formula; symmetry; case; functional; remark; result
InGa3Al2As6; C2; -; HSE06 hybrid DFT; -; "lattice parameter along the a axis 12.84 Å; b-axis lattice constant 5.749 Å; unit-cell edge length c 8.142 Å; density 4.817 g/cm3; mean NN distance 2.472 Å; conventional-cell β 108.3 deg"
Al2V2O7; C2/c; (001) surface, 14.5 Å film; HISS; -; ionization potential (IP) 7.3 eV
Cd2HgSeTe2; #156; antimony incorporated on the selenium sublattice (site 1 of 2), site fraction 1/6; HSE06 hybrid DFT; doubtful: it includes the strain energy of another functional's geometry; substitutional energy 2.4 eV
GaAlAs2; #44; (100) slab, film thickness 3.7 Å; DFT-LDA; doubtful; near-Fermi-level density of states (DOS, window half-width ≈ 0.2 eV) 0.360 states/eV per atom
IrF4 (iridium tetrafluoride); #43; (100) slab, film thickness 11.7 Å; r2SCAN meta-GGA; -; ionization potential (IP) 7.4 eV
Mg6SnO8; #225; silver incorporated on the magnesium sublattice, site fraction 1/24; HSE06 hybrid DFT; -; "calculated largest eigenvalue gap in the neighborhood of the Fermi level 2.678 eV; calculated electronic gap between occupied and empty levels 1.819 eV; net μ_spin per cell 1 μ_B; largest local magnetic moment (spin contribution) 0.522 μ_B"
MgInBr3; Pnma; -; DFT-LDA; doubtful: it includes the strain energy of another functional's geometry; E_f -1.4 eV per atom
CaY2Te3; #164; iodine incorporated on the tellurium sublattice (next to 3 Ca and 3 Y), site fraction 1/27; vdW-DF-cx; -; near-Fermi-level density of states (DOS, window half-width ≈ 0.4 eV) 0.418 states/eV per atom
Ba2ZnO3; #15; yttrium incorporated on the barium sublattice (site 1 of 2), site fraction 1/8; SevenNet-l3i5 (machine-learned potential); -; substitutional energy -1.1 eV
RbLiZnO2; #119; (100) slab, film thickness 7.0 Å; HISS; doubtful: it includes the strain energy of another functional's geometry; surface formation energy 0.7 J/m²
SbVO4; #109; neutral oxygen vacancy defect (next to 1 Sb and 2 V), 24-site supercell; DFT (PBEsol); doubtful: the moment doesn't fit the electron count, so bands are partly filled on this k-mesh; "near-Fermi-level density of states (DOS, window half-width ≈ 0.4 eV) 0.353 states/eV per atom; spin polarization ratio near the Fermi energy 72.71 %; net μ_spin per cell 6.276 μ_B; largest local magnetic moment (spin contribution) 1.483 μ_B"
CuAu-ordered copper indium sulfide; #115; bromine incorporated on the sulfur sublattice, site fraction 1/16; r2SCAN meta-GGA; -; "lattice parameter along the a axis 3.983 Å; unit-cell edge length c 5.508 Å; mean distance between the dopant and its 4 nearest neighbours 2.820 Å; volumetric strain based on volume per atom 2.976 %"
La6Ge2AsTe3; #2; -; HSE12s; -; near-Fermi-level density of states (DOS, window half-width ≈ 0.4 eV) 0.222 states/eV per atom
Ba5Ga; #123; (110) slab, film thickness 8.8 Å; r2SCAN meta-GGA; -; work function φ 2.4 eV
Ta3Mn7FeAl; #156; neutral aluminum antisite on the tantalum site (next to 3 Al, 3 Fe, 9 Mn and 1 Ta), 36-site supercell; r2SCAN meta-GGA; doubtful; net μ_spin per cell 33.96 μ_B
Ti4SnBiN2; #187; iron incorporated on the bismuth sublattice, site fraction 1/4; MACE-MPA-0 (machine-learned potential); -; substitutional energy -0.3 eV
Ta3Ru4Cu; Pmmm; neutral Cu-on-Ta antisite (8-fold site), 32-atom cell, from the pure elements; BEEF-vdW; doubtful: it includes the strain energy of another functional's geometry; defect formation enthalpy ΔH_f 0.6 eV
Hf2GeSiO8; C2; La substituting for Hf (site 1 of 2), 1 in 4; DFT-LDA; -; "net μ_spin per cell 0.976 μ_B; largest local magnetic moment (spin contribution) 0.121 μ_B"
Sr3YRhO6; #167; manganese incorporated on the rhodium sublattice, site fraction 1/4; HSE06 hybrid DFT; -; "calculated largest eigenvalue gap in the neighborhood of the Fermi level 3.090 eV; calculated electronic gap between occupied and empty levels 3.090 eV; net μ_spin per cell 4 μ_B; largest local magnetic moment (spin contribution) 3.493 μ_B"
CoBr2 (cobalt(II) bromide); #164; two-dimensional structure, 4-layer-thick film; r²SCAN+rVV10; -; ionization potential (IP) 6.6 eV
stannite CZTS; -; palladium incorporated on the zinc sublattice, site fraction 1/4; HSE06 hybrid DFT; doubtful: a missing or small moment may come from starting with too little spin, or none; "calculated largest eigenvalue gap in the neighborhood of the Fermi level 0.614 eV; calculated electronic gap between occupied and empty levels 0.000 eV; net μ_spin per cell 0.000 μ_B; largest local magnetic moment (spin contribution) 0.000 μ_B"
Ti4Fe2As3; #38; -; r2SCAN meta-GGA; -; volume 15 Å^3/atom
CaYPd4Al2; P-6m2; (11-20) surface, 8.6 Å film; HSE12s; -; near-Fermi-level density of states (DOS, window half-width ≈ 0.2 eV) 0.431 states/eV per atom
C15 TaCo2; Fd-3m; Rh substituting for Co, 1 in 16; MACE-MPA-0 (machine-learned potential); -; substitutional energy -0.1 eV
Y3PSb2; #139; -; DFT (PBEsol); -; "near-Fermi-level density of states (DOS, window half-width ≈ 0.2 eV) 0.143 states/eV per atom; Hill shear modulus 42.49 GPa; aggregate Young's modulus Y (VRH) 106.3 GPa; C11 123.4 GPa; C12 67.01 GPa; C13 20.92 GPa"
Cs2Ba2AsSb; #99; -; MS2; -; calculated energy band gap 1.2 eV
CsRb3C4O4; #38; -; HSE06 hybrid DFT; -; avg. distance from Rb to its 9 NNs 3.092 Å
Nb2WCo8Al; #160; molybdenum incorporated on the tungsten sublattice, site fraction 1/4; DFT (PBEsol); -; "near-Fermi-level density of states (DOS, window half-width ≈ 0.4 eV) 1.403 states/eV per atom; spin polarization ratio near the Fermi energy -4.15 %; largest local magnetic moment (spin contribution) 0.164 μ_B"
BaIrNiZn; #160; magnesium incorporated on the zinc sublattice, site fraction 1/8; r2SCAN meta-GGA; -; near-Fermi-level density of states (DOS, window half-width ≈ 0.4 eV) 0.618 states/eV per atom
Ti2Ir3Rh3; #187; -; r2SCAN meta-GGA; -; "lattice parameter along the a axis 5.472 Å; unit-cell edge length c 4.369 Å"
Zr2SnSiTe2; #115; tantalum incorporated on the zirconium sublattice, site fraction 1/8; DFT (PBEsol); -; substitutional energy 2.1 eV
Ga2B3P5; Imm2; S substituting for P (next to 1 B), 1 in 15; DFT (PBEsol); -; substitutional energy 0.2 eV